{"compound": "orthorhombic Ge6Si5C", "space_group": "Pmm2", "system": "Al_Si (site 2 of 5), 1/20 substitution", "method": "r2SCAN", "unit cell dimension a [angstrom]": 3.781, "cell length b [angstrom]": 3.803, "lattice parameter c [angstrom]": 16.23, "⟨d⟩ from the doped site to its 4 NNs [angstrom]": 2.346, "ΔV/V (per-atom volumes) [%]": 0.278}
{"compound": "rhombohedral Ba2CaAu (11-20) surface", "space_group": "R3m", "system": "8.9 Å thick layer", "method": "HSE06", "computed energy gap [eV]": 0.00}
{"compound": "cubic Ti3Zn2O", "space_group": "P4132", "system": "Ga_Zn, 1/8 substitution", "method": "PBEsol", "substitution energy E_sub [eV]": -0.70}
{"compound": "tetragonal TaCoCuAl (110) surface", "space_group": "P4mm", "system": "4.0 Å thick layer", "method": "r2SCAN", "density of electronic states g(E) within roughly 0.2 eV on either side of the Fermi level [states/eV per atom]": 0.817}
{"compound": "monoclinic SrTiVO5", "space_group": "C2/c", "system": "Ba_Sr, 1/4 substitution", "method": "r2SCAN+D3(BJ)-ATM", "remark": "doubtful: it includes the strain energy of another functional's geometry", "substitution energy E_sub [eV]": 0.19}
{"compound": "tetragonal Y5Ru4Ni (101) surface", "space_group": "P4/mmm", "system": "9.9 Å thick layer", "method": "PBEsol", "density of electronic states g(E) within roughly 0.2 eV on either side of the Fermi level [states/eV per atom]": 0.809}
{"compound": "tetragonal Ti2Al3 (100) surface", "space_group": "I4/mmm", "system": "4.2 Å thick layer", "method": "EAM (force field)", "surface energy γ [J/m2]": 1.34}
{"compound": "tetragonal Mg2TiPd9", "space_group": "P4/mmm", "method": "PBEsol", "density of electronic states g(E) within roughly 0.4 eV on either side of the Fermi level [states/eV per atom]": 0.833}